formula  space group  case  theory  remark  residual resistivity in the dilute limit (averaged over directions) [μΩ cm per at.%]
YSi  Cmcm  off-center Cl on Si's site  PBEsol + defect scattering theory  not checked against measurements  36.9